Calculated properties

compound & system & functional & remark & lower limit of log10 of the uptake rate on Ru(0001) over that on TiO2 (150 °C) & upper limit of log10 of the uptake rate on Ru(0001) over that on TiO2 (150 °C) \\
\hline
bare Ru(0001) surface relative to amorphous TiO$_{2}$ with 4.1 OH nm⁻² & initial uptake of bis(ethylcyclopentadienyl)ruthenium after the inhibitor 3-hexyne (100 Pa; a layer with a one-molecule gap in each cell wherever it stays), precursor at 10 Pa & transition-state theory on optB88-vdW//r²SCAN+rVV10 (no better than guessing on published processes) & r2SCAN+rVV10 missed its lab check on sticking probabilities; first steps on ideal surfaces, not a film's selectivity; one patch of a glass that a learned potential made; the limits are for a further step that takes 1 s or no time; this approach missed its lab check on selectivity; uptake on Ru(0001) is rough; uptake on TiO2 is rough & -5.5 & 5.9 \\